DFT results

Within DFT-r2SCAN, Fr2AmB2O7 [C2/c, no. 15] is found to have a width of the fully spin-polarized energy window below the VBM of 0.27 eV and an energy separation between the spin-up and spin-down conduction band minima of 1.12 eV.
Cs3WCl8 [Cmc21, no. 36] was studied in r2SCAN+U+rVV10, where its width of the fully spin-polarized energy window below the VBM equals 0.07 eV and its energy separation between the spin-up and spin-down conduction band minima equals 0.71 eV.